| Compound | Symmetry | Case | Theory | Remark | Result |
|---|---|---|---|---|---|
| MgInAlTe₄ | I4̄ | - | PET-OMAD-S (machine-learned potential) | - | C44 20.53 GPa; Poisson's ratio (Hill) 0.216; polycrystalline P-wave velocity 2.845 km s⁻¹; transverse elastic wave velocity in the polycrystal 1.713 km s⁻¹; θ_D from elastic constants 176.3 K |
| Pb₄SnSe₂Te₃ | R3̄m | - | r2SCAN | - | heat of formation -0.51 eV/atom |
| CoPt3Ni4 | C2/m | - | r2SCAN | - | a-axis lattice constant 16.77 Å; length of lattice vector b 2.663 Å; unit-cell parameter c 4.587 Å; crystallographic density D_x 14.31 g/cm³; average nearest-neighbour interatomic distance 2.545 Å; angle β between the conventional lattice vectors a and c 95.16 deg |
| U₂Co₃Si | P6₃/mmc | - | HSEsol | - | magnetic moment 0.33 μB/atom |
| Pb₃H₄Br₂ | P3̄m1 | - | vdW-DF-cx | - | calculated bandgap energy 0.56 eV |
| PtMo2Se2Te4 | P-6m2 | - | OFR2 | doubtful: it includes the strain energy of another functional's geometry | heat of formation -0.18 eV/atom |
| HSbSe₂ | C2/m | - | r2SCAN+D3(BJ) | - | mean radius of the first coordination shell around the selenium site 2.019 Å |
| ordered Zr₀.₇₅Ti₀.₂₅O₂ | P4̄3m | (001) biaxial strain, ε = -2.4% | MN15-L | doubtful | directionally averaged hole effective mass (harmonic mean) 2.677 m_e |
| Ir₃Pt₂Al₅ | P4/mmm | (001) biaxial strain, ε = -2% | r2SCAN | - | near-Fermi-level density of states (DOS, window half-width ≈ 0.2 eV) 0.240 states/eV per atom; elastic strain energy 9.949 meV/atom; average in-plane normal stress (+ tensile, − compressive) -5.785 GPa |
| ScMo₅ | C2/m | - | HSE06 | - | near-Fermi-level density of states (DOS, window half-width ≈ 0.2 eV) 0.546 states/eV per atom |
| Cs₂TaOI₅ | I4mm | - | r2SCAN | doubtful | electron effective mass m* 1.00 m_e |
| CdMg₃Zn₄Se₈ | P3m1 | - | r2SCAN | - | volume per atom 24.8 Å^3/atom |
| BaSnAs | P2₁/m | - | PET-MAD-S 1.6 (machine-learned potential) | - | polycrystalline shear modulus in the Voigt-Reuss-Hill approximation 17.79 GPa; aggregate Young's modulus Y (VRH) 45.67 GPa; Poisson's ratio (Hill) 0.283; polycrystalline P-wave velocity 3.253 km s⁻¹; transverse elastic wave velocity in the polycrystal 1.788 km s⁻¹; θ_D from elastic constants 185.2 K |
| Y₄AsSb₂Se | Imma | Imma ordering, 62% unlike pairs | LDA | doubtful: it includes the strain energy of another functional's geometry | heat of formation -1.50 eV/atom |
| Ga4Se3S | P63mc | at 3 GPa | HSE06+D3 | - | calculated lowest direct band-gap energy E_dir 1.999 eV |
| BaLa2O4 | Cmcm | - | TASK | - | calculated lowest direct band-gap energy E_dir 4.068 eV |
| PtAg | Pmmn | - | PET-OMAD-S (machine-learned potential) | - | bulk modulus K 178 GPa |
| Ir₃Au₂ | R3̄m | - | PBEsol | - | volume per atom 15.2 Å^3/atom |
| Cu4PbSiS4Se2 | Cm | -3.6% biaxial strain in the (001) plane, other dimensions held | PBEsol | - | near-Fermi-level density of states (DOS, window half-width ≈ 0.4 eV) 0.280 states/eV per atom; elastic strain energy 28.19 meV/atom; average in-plane normal stress (+ tensile, − compressive) -6.904 GPa |
| Ni₄Rh₅Zn | P4/mmm | - | r2SCAN | - | reflectance R at λ = 589 nm 73.12 %; real refractive index (193 nm) 1.037 |
| Pb₃SeTe₂ | Cmmm | pressure: 8 GPa | HSE06 | - | near-Fermi-level density of states (DOS, window half-width ≈ 0.2 eV) 0.332 states/eV per atom |
| Hf₂TiS₆ | P3̄1m | - | r2SCAN+rVV10 | - | heat of formation -1.77 eV/atom |
| Nb₂WMo₄ | Fmm2 | uniaxial [010] strain of +2.4% | PBEsol | - | near-Fermi-level density of states (DOS, window half-width ≈ 0.2 eV) 0.551 states/eV per atom; elastic strain energy 6.827 meV/atom; uniaxial stress (tension positive) 5.852 GPa |
| CSe2 | P42/mnm | at 1.5 GPa | rev-vdW-DF2 | doubtful | directionally averaged hole effective mass (harmonic mean) 0.622 m_e |
| Mg₂CdSn₂S₅ | R3m | - | PBEsol | - | calculated bandgap energy 0.36 eV |
| Pt₃Cu₂ | R3̄m | - | PBEsol | without LO-TO splitting | highest phonon wavenumber at q = 0 (without LO–TO splitting) 260 cm⁻¹ |
| Li2CaPbCl6 | R3 | -3% uniaxial strain along [0001] | PBE0 | - | calculated bandgap energy 5.81 eV |
| Pd₃Sb | Pm3̄m | constrained to the Ni₃Sb lattice | MS-PBEl | - | near-Fermi-level density of states (DOS, window half-width ≈ 0.2 eV) 0.516 states/eV per atom; mean Fermi velocity ⟨v_F⟩ 4.882 10⁵ m/s |
| Sr₂Co₂CuO₅ | Amm2 | - | PBEsol | doubtful | volume per atom 12.8 Å^3/atom |
| TiV2NbO8 | P2/m | at 2.5 GPa | LAK | - | near-Fermi-level density of states (DOS, window half-width ≈ 0.4 eV) 0.303 states/eV per atom; degree of spin polarisation around E_F 94.75 %; largest atomic spin magnetic moment 1.436 Bohr magnetons |
| Sn₂ZrS₄Te₂ | P3̄m1 | pressure: 8 GPa | r2SCAN+rVV10 | - | volume per atom 22.2 Å^3/atom |
| Co₄Ni₄N | I4/mmm | uniaxial [001] strain of +2.4% | PBEsol+DMFT | - | calculated bandgap energy 0.00 eV |